DFT results

crystal & symmetry & case & functional & remark & result & measured \\
\hline
half-Heusler MnRhSb(110) surface & - & 6.4 Å film & WC & - & electronic density of states near the Fermi level (within about 0.2 eV) 0.856 states/eV per atom; maximum spin magnetic moment on a single atom 3.852 μB & - \\
GeInN$_3$Zn & P2$_1$ & Al atom occupying a Ge lattice site (Al$_{Ge}$), 1 in 6 & r2SCAN meta-GGA & - & cell parameter a 5.707 Å; cell parameter along the b axis 5.320 Å; unit cell dimension c 5.731 Å; mean distance between the dopant and its 4 nearest neighbours 1.884 Å; relative variation of the volume per atom -0.257 % & - \\
SrMn2F6 & P-31m & (10-11) surface, 7.0 Å film & HSE06 hybrid DFT & - & surface energy σ 0.41 J m⁻² & - \\
CoSn(10-10) surface & P6$_3$/mmc & 10.0 Å film & HSE06 hybrid DFT & - & work function φ 4.17 eV & - \\
HfScZr$_6$ & Amm2 & Nb atom occupying a Hf lattice site (Nb$_{Hf}$), 1 in 4 & r2SCAN+D3(BJ)-ATM & - & substitutional energy 0.58 eV & - \\
CsGeBiBr6 & P312 & (11-20) surface, 14.5 Å film & DFT (PBEsol) & - & mean distance to the closest neighbouring atom 2.811 Å; extent of the slab's atomic coordinates along the surface normal 14.03 Å; minimum interatomic distance 2.422 Å & - \\
Fr$_2$PtTe$_2$ & Immm & - & r2SCAN meta-GGA & - & cell parameter a 4.079 Å; cell parameter along the b axis 8.561 Å; unit cell dimension c 11.54 Å & - \\
SnHgS2 & P-1 & (100) surface, 7.5 Å film & HSE06 hybrid DFT & - & theoretical energy gap 0.00 eV & - \\
B2 GaRh(110) surface & - & 6.4 Å film & WC & doubtful: it includes the strain energy of another functional's geometry & surface energy σ 1.57 J m⁻² & - \\
AgAl$_8$CuW$_2$ & P312 & neutral Al-site vacancy (V$_{Al}$) (next to 1 Ag, 8 Al, 1 Cu and 2 W), 36-atom cell & HSE06 hybrid DFT & - & electronic density of states near the Fermi level (within about 0.4 eV) 0.396 states/eV per atom & - \\
BaZnTiSe4 & - & (100) film, about 12 Å thick (on the ordered crystal's own axes) & HISS & - & conduction band minimum below the vacuum level 3.69 eV & - \\
Pb$_4$Se$_2$SnTe$_3$(100) surface & Imm2 & 8.9 Å film & r2SCAN meta-GGA & - & surface energy σ 0.22 J m⁻² & - \\
MgRh2Ni & I-4m2 & (100) surface, 7.5 Å film & DFT (PBEsol) & - & surface energy σ 1.96 J m⁻² & - \\
thortveitite-type Ge$_2$In$_2$O$_7$ & C2/m & Zr atom occupying an In lattice site (Zr$_{In}$), 1 in 6 & HSE06 hybrid DFT & - & theoretical largest E$_g$ near the Fermi energy 3.723 eV; theoretical gap between the highest occupied and lowest unoccupied levels 0.000 eV & undoped Ge2In2O7 (C2/m): band gap = 4.43 eV \\
Rb2NiH4 & I4/mmm & - & HSE06 hybrid DFT & - & formation energy -0.27 eV/atom & - \\
CaO$_3$Sr$_2$(10-10) surface & P-3m1 & 6.1 Å film & optB86b-vdW & doubtful: it includes the strain energy of another functional's geometry & surface energy σ 1.69 J m⁻² & - \\